Calculated properties

Q: What does HISS give for an O vacancy with added N near the interface of Si4O5N2 on Si(001) (0.3 Å into the amorphous Si4O5N2 from interface 1) (remark: one site in one model; not checked against measurements)?
A: The ΔE_rxn for passivation (ref. molecular N2, EF at Si midgap, neg. = exothermic) is -0.52 eV and the reaction energy ΔE of defect + NH3 → passivated defect + 3/2 H2 (Fermi level at Si midgap, negative when exothermic) is 0.71 eV.

Task: estimate the PBEsol on HSE06 geometries result for the complex formed by a lanthanum dopant on a hafnium site and an yttrium dopant on a zirconium site in ordered Hf0.5Zr0.5O2 [Pc] (polar orthorhombic phase, Hf and Zr in alternate (001) planes, charge -1, spin 1/2, about C1 symmetry, nucleus: Y with 7 O at 2.16 to 2.37 Å, part of the defect, 6.97 Å from the atom with the most spin) (remark: this charge is never the stable one; the defect's images may have set the spin's place).
Answer: spin density integrated over the atom's Voronoi cell 0.000 electrons

Q: What does PW6B95-D3(BJ)//ωB97X-D3(BJ) give for the gas-phase ligand exchange TiF4 + In(CH3)3 → Ti(CH3)F3 + In(CH3)2F (remark: not checked against measurements; the saddle lies below the separated products; a lower saddle may exist)?
A: The activation enthalpy ΔH‡ at 298 K for the singlet pathway from isolated reactants is -1.5 kJ/mol.

Q: What does HSE06 on r²SCAN+rVV10 geometries give for Gd-doped tetragonal (P42/nmc) ZrO2 with Gd on 12.5% of cation sites and compensating vacancies on 3.12% of O sites (εxx = εyy = +2% referred to the polar phase's (001) plane, this phase's own lowest-energy orientation, one SQS realization, Zr28Gd4O62) (remark: the same calculation in r2SCAN+rVV10 missed its lab check; a more distorted form of the stress-free polar phase is lower; the tetragonal cell is distorted, and is tetragonal only on average)?
A: The energy relative to the polar o-phase (Pca2_1) film is -31.3 meV per formula unit.